Calculated properties

When monolayer GaSe-type AlSe on a polar monolayer of CuInP2Se6 (√3×√3 on 1×1 cells, rotated by 30°, the polar layer strained to fit, the polar layer's dipole towards GaSe-type AlSe, which lies on its side with the Cu) is calculated with r2SCAN+rVV10 (remark: not checked against measurements), the conduction band offset (GaSe-type AlSe's edge minus the polar layer's) is 0.472 eV and the conduction band edge of GaSe-type AlSe relative to the vacuum below the polar layer is -4.217 eV.